First-principles data

r²SCAN+SOC gives a neutral Sb vacancy in orthorhombic La5As4Sb [Immm, no. 71] (50-atom cell, chemical potentials of the pure elements) (remark: doubtful: it includes the strain energy of another functional's geometry) an E_form of 2.86 eV.
PET-OMAD-S (machine-learned potential) predicts that a neutral Au vacancy (10-fold site) in tetragonal Ga2AgAu7Sb2 [I4/mmm, no. 139] (24-atom cell, chemical potentials of the pure elements) has an E_form of 0.83 eV.
r²SCAN predicts that a neutral B vacancy (9-fold site) in orthorhombic CoW3B3 [Cmcm, no. 63] (42-atom cell, chemical potentials of the pure elements) has an E_form of 1.45 eV.
BLYP gives a neutral Zr vacancy in Mg3Zr2Ga3 [Pmmm] (32-atom cell, from the pure elements) (remark: doubtful: it includes the strain energy of another functional's geometry) an E_form of 1.30 eV.
PET-OMAD-S (machine-learned potential) predicts that neutral He in an interstitial position in trigonal Sr3Si5 [P31m, no. 157] (24-atom cell, chemical potentials of the pure elements) has an E_form of 0.40 eV.
SCAN+rVV10 predicts that a neutral Se-on-S antisite defect (site 5 of 6) in trigonal Sn3HfS6Se2 [P3m1, no. 156] (36-atom cell, chemical potentials of the pure elements) (remark: doubtful: it includes the strain energy of another functional's geometry) has an E_form of 0.51 eV.
LDA gives a neutral Ni vacancy (site 1 of 3) in tetragonal InNi4Ca2Sb3 [P-4m2, no. 115] (30-atom cell, chemical potentials of the pure elements) (remark: doubtful: it includes the strain energy of another functional's geometry) an E_form of 0.42 eV.
r²SCAN gives a neutral Sc vacancy in CaScS2 [R-3m] (28-atom cell, from the pure elements) an E_form of 1.56 eV.
HSE06 predicts that a neutral Al vacancy (site 2 of 3) in rhombohedral Al3In2N5 [R3m, no. 160] (40-atom cell, chemical potentials of the pure elements) (remark: doubtful: it includes the strain energy of another functional's geometry) has an E_form of 9.55 eV.
SG4 predicts that a neutral P vacancy (site 1 of 2) in monoclinic Ga4PAs3 [Pm, no. 6] (32-atom cell, chemical potentials of the pure elements) (remark: doubtful: it includes the strain energy of another functional's geometry) has an E_form of 2.95 eV.
r²SCAN+D4+SOC predicts that a neutral Al-on-Ga antisite defect (site 1 of 4) in rhombohedral AlGa4In2As7 [R3m, no. 160] (56-atom cell, chemical potentials of the pure elements) (remark: doubtful: it includes the strain energy of another functional's geometry) has an E_form of -0.33 eV.
HSE06 gives a neutral Se vacancy (site 5 of 6) in Cd7ZnS2Se6 [Pm] (32-atom cell, from the pure elements) an E_form of 3.16 eV.
HSE06 gives a neutral Si-on-Ni antisite (next to 12 Ni, 1 Si and 1 Y) in YNi11Si [C2/m] (26-atom cell, from the pure elements) (remark: doubtful: it includes the strain energy of another functional's geometry) an E_form of -0.56 eV.
r²SCAN gives a neutral N interstitial in Ni8Cu3 [C2/m] (33-atom cell, Ni-rich) an E_form of 0.63 eV.
r²SCAN+rVV10 predicts that a neutral B vacancy in rhombohedral WB2 [R-3m, no. 166] (B-rich limit, 36-atom supercell) has an E_form of 3.81 eV.
PET-OMat-S (machine-learned potential) gives a neutral Ni vacancy in Pt2NiCu5 [Pbam] (32-atom cell, from the pure elements) an E_form of 0.98 eV.